Computed values

Within optB88-vdW, the Ga_Ge defect (3-fold site) in trigonal SnGe2SeTe2 in P3m1 (1 in 8) (remark: doubtful) is found to have a computed largest gap near E_F of 0.340 eV. The neutral V_Ir defect in monoclinic TiIrSi2 in P21/m (32-atom cell) was studied in WC, where its average DOS within approximately ±0.4 eV of the Fermi level equals 0.515 states/eV per atom.